rVV10 run on InGa3Bi4S4 (P1) finished: formation energy = -0.39 eV/atom
rMS-RPBEl run on Zr3N2 (R-3m), at 4.5 GPa finished: DOS near EF (about ±0.2 eV) = 0.478 states/eV per atom
DFT (PBEsol) run on AlAuTi (P-62m) finished: ρ = 9.239 g/cc, mean nearest-neighbour distance = 2.670 Å, unit-cell edge length a = 7.321 Å, cell length c = 3.158 Å, average distance from the Au site to its 11 nearest neighbors = 2.793 Å
PET-OMAD-S (machine-learned potential) run on GeO4Ti (Cmmm), using the HfGeO4 cell parameters finished: lowest zone-centre optic mode frequency (negative when imaginary) = -133.8 cm-1